{"compound": "β′-AuZn", "method": "PBE", "density of states within about 0.4 eV of the Fermi energy [states/eV per atom]": 0.241, "intraband plasma frequency ωp (isotropic average) [eV]": 9.305, "bulk resistivity × MFP, directional mean [10⁻¹⁶ Ω m²]": 8.443}
{"compound": "Al", "space_group": "Fm-3m", "method": "PBEsol", "remark": "doubtful", "density of states within about 0.4 eV of the Fermi energy [states/eV per atom]": 0.373}
{"compound": "monoclinic Hf2CN", "space_group": "Pm, no. 6", "method": "PBE", "density of states within about 0.4 eV of the Fermi energy [states/eV per atom]": 0.224}
{"compound": "rhombohedral Li2Si", "space_group": "R-3m, no. 166", "method": "PBE", "density of states within about 0.4 eV of the Fermi energy [states/eV per atom]": 0.183}
{"compound": "tetragonal LaAuAl3", "space_group": "I4mm, no. 107", "system": "In(Al) defect (4-fold site), sublattice concentration 1/15", "method": "PBEsol", "density of states within about 0.4 eV of the Fermi energy [states/eV per atom]": 0.297}
{"compound": "monoclinic W2Mo2SeTe7", "space_group": "Pm, no. 6", "system": "neutral V(Te) defect (site 6 of 7), 24-atom host supercell", "method": "PBE+D3(BJ)", "density of states within about 0.4 eV of the Fermi energy [states/eV per atom]": 0.350}
{"compound": "tetragonal Si3C", "space_group": "P-4m2, no. 115", "method": "GFN1-xTB (tight binding)", "density of states within about 0.4 eV of the Fermi energy [states/eV per atom]": 0.111}
{"compound": "WC-type NbN", "space_group": "P-6m2, no. 187", "system": "biaxially strained by -0.8% in the (0001) plane", "method": "vdW-DF-C09", "density of states within about 0.4 eV of the Fermi energy [states/eV per atom]": 0.124}
{"compound": "rhombohedral ZrTi2Cr2N5", "space_group": "R3m, no. 160", "system": "Sn(Cr) defect (site 1 of 2), sublattice concentration 1/8", "method": "r²SCAN", "density of states within about 0.4 eV of the Fermi energy [states/eV per atom]": 0.260, "spin polarization P close to the Fermi level [%]": -12.51, "net spin magnetisation per cell [Bohr magnetons]": 16.59, "max. atomic spin moment ms [Bohr magnetons]": 2.383}
{"compound": "FeB-type TiSi", "space_group": "Pnma", "system": "neutral Si vacancy, 32-atom cell", "method": "r²SCAN", "density of states within about 0.4 eV of the Fermi energy [states/eV per atom]": 0.536}
{"compound": "trigonal Zr3CN2", "space_group": "P-3m1, no. 164", "system": "neutral N(i) defect, 36-atom host supercell", "method": "PBEsol", "density of states within about 0.4 eV of the Fermi energy [states/eV per atom]": 0.268}
{"compound": "A15 Zr3Au", "system": "neutral V(Au) defect, 32-atom host supercell", "method": "PBE", "density of states within about 0.4 eV of the Fermi energy [states/eV per atom]": 1.088}
{"compound": "CsCl-type LuIr", "system": "Sc(Lu) defect, dopant: Sc, 25%", "method": "PBEsol", "remark": "doubtful", "density of states within about 0.4 eV of the Fermi energy [states/eV per atom]": 0.383}
{"compound": "tetragonal Ca2MgPbGe2", "space_group": "P-4m2, no. 115", "method": "PBE", "density of states within about 0.4 eV of the Fermi energy [states/eV per atom]": 0.406, "formation energy referenced to the F-43m phases of CaMgGe and CaPbGe [meV atom⁻¹]": 25.31}
{"compound": "NbTiCN", "space_group": "I-4m2", "method": "revPBE", "density of states within about 0.4 eV of the Fermi energy [states/eV per atom]": 0.348}
{"compound": "monoclinic ordered Hf0.75Ti0.25C", "space_group": "C2/m, no. 12", "method": "r²SCAN", "density of states within about 0.4 eV of the Fermi energy [states/eV per atom]": 0.130}
{"compound": "HfNbC2", "space_group": "P4/mmm", "system": "Ti substituting for Hf, 1 in 8", "method": "PBE", "density of states within about 0.4 eV of the Fermi energy [states/eV per atom]": 0.274}
{"compound": "silver subfluoride (Ag2F)", "space_group": "P-3m1", "system": "Na substituting for Ag, 12.5% Na", "method": "r2SCAN+D3(BJ)", "remark": "doubtful: the k-mesh, or the interpolation on it, may be too coarse", "density of states within about 0.4 eV of the Fermi energy [states/eV per atom]": 0.104}
{"compound": "cubic Nb6AlSb", "space_group": "Pm-3, no. 200", "system": "Pb(Al) defect, dopant: Pb, 25%", "method": "PBE", "remark": "doubtful", "density of states within about 0.4 eV of the Fermi energy [states/eV per atom]": 0.977}
{"compound": "cubic RuPtAl2", "space_group": "Fm-3m, no. 225", "method": "PBEsol", "density of states within about 0.4 eV of the Fermi energy [states/eV per atom]": 0.351}
{"compound": "hexagonal CaPd5", "space_group": "P6/mmm, no. 191", "system": "Sr(Ca) defect, 1-in-6 doping, with +1.6% equibiaxial strain parallel to (0001)", "method": "PBE", "density of states within about 0.4 eV of the Fermi energy [states/eV per atom]": 0.837}
{"compound": "hexagonal RbAu4In6", "space_group": "P-6m2, no. 187", "system": "Cu(Au) defect (9-fold site), dopant: Cu, 25%", "method": "PBEsol", "density of states within about 0.4 eV of the Fermi energy [states/eV per atom]": 0.334}
{"compound": "orthorhombic Ti2ZrVGe2Si6", "space_group": "C222, no. 21", "method": "PBEsol", "density of states within about 0.4 eV of the Fermi energy [states/eV per atom]": 0.346, "formation energy referenced to the C222 phases of TiVGeSi3 and TiZrGeSi3 [meV atom⁻¹]": 11.29}
{"compound": "rhombohedral AgInTe2", "space_group": "R-3m, no. 166", "system": "Zn(In) defect, sublattice concentration 1/7", "method": "LDA", "density of states within about 0.4 eV of the Fermi energy [states/eV per atom]": 0.497}